First-principles data

We ran HSE06 hybrid DFT on a film, in (110) orientation, of LiNi2Si (thickness ~10 Å, Cu replacing the outermost Li atoms) and found that its computed Eg is 0.00 eV. When a (100)-oriented Cs2GeI4 surface (#139) (11.6 Å thick layer) is calculated with HSE06 hybrid DFT, the computed Eg is 1.65 eV. When a (100)-oriented Au2Ag3In2 surface (#12) (9.6 Å thick layer) is calculated with WC, the computed Eg is 0.00 eV. We ran WC on CaLaPdAu (F-43m) and found that its computed Eg is 0.00 eV. We ran HSE06 hybrid DFT on RbGaF3 (#2) and found that its computed Eg is 6.29 eV. We ran PBEsol+DMFT on a (100)-oriented AlTiTaO6 surface (#102) (9.2 Å thick layer) and found that its computed Eg is 3.33 eV. We ran HSE06 hybrid DFT on Ca4GeTeSe4 (I4/m) and found that its computed Eg is 1.82 eV. We ran HSE06 hybrid DFT on ZnCdAc4O8 (#65) and found that its computed Eg is 2.17 eV. When MgNiSn2 (#65) is calculated with DFT-LDA, the computed Eg is 0.00 eV. When ordered BaS0.2Se0.8 (#71) is calculated with HSE06 hybrid DFT, the computed Eg is 2.85 eV. When Cu4Al (#164) is calculated with HSE12s, the computed Eg is 0.00 eV. When a (11-20)-oriented K4MgCdSn2 surface (#187) (5.2 Å thick layer) is calculated with HSE12s, the computed Eg is 0.52 eV. When a (001)-oriented NbGaF6 surface (#225) (9.0 Å thick layer) is calculated with DFT (PBEsol), the computed Eg is 3.41 eV. When a (001)-oriented MgCu4P2 surface (#136) (9.3 Å thick layer) is calculated with HSE06 hybrid DFT, the computed Eg is 0.00 eV. We ran HSE06 hybrid DFT on a (001) film of Sc5Si2Te2 (about 11 Å thick (on the ordered crystal's own axes), with Ga for the outermost Sc) and found that its computed Eg is 0.00 eV. We ran HSE06 hybrid DFT on the (101) surface of WNi3Zn2 (P4/mmm) (12.9 Å film) and found that its computed Eg is 0.00 eV.